Computed values

crystal  space group  system  functional  site-averaged tellurium 3d5/2 XPS binding energy calculated with a core hole [eV]  range of Te 3d5/2 core-level binding energies across sites [eV]
Al2ZrTe4Cl2  P-3m1  element: Te  r²SCAN, with a core hole  572.60  0.69